Calculated properties

Formula	Symmetry	Method	ρ_calc [g/cc]	E_compound − E_competing phases [meV per atom]	Atomization energy per atom [eV/atom]
CsY3O5	Pnma	r2SCAN+rVV10	5.09	23	6.59
NaNbO2F2	P21/c	r2SCAN+rVV10	3.99	-19	5.67